DFT results

orthorhombic CsAgMgS₂ in Cmme was studied in r²SCAN+rVV10, where its nearest neighbours (Ag–S) equals 2.37 Å, its nearest neighbours (Mg–S) equals 2.46 Å and its nearest neighbours (Cs–S) equals 3.56 Å.
tetragonal BaIr₄B₄ in P4₂/n was studied in r2SCAN meta-GGA, where its nearest neighbours (B–B) equals 1.91 Å, its nearest neighbours (Ir–B) equals 2.14 Å and its nearest neighbours (Ba–B) equals 2.97 Å.